Calculated properties

PBEsol gives Al8Au2PdY4Zn (Cm, #8) (-1.5% [001] uniaxial strain) a mean density of states in a window of roughly ±0.4 eV centred on E_F of 0.367 states/eV per atom, an E_strain of 2.068 meV atom⁻¹ and a stress along the uniaxial loading direction (positive for tension) of -2.417 GPa.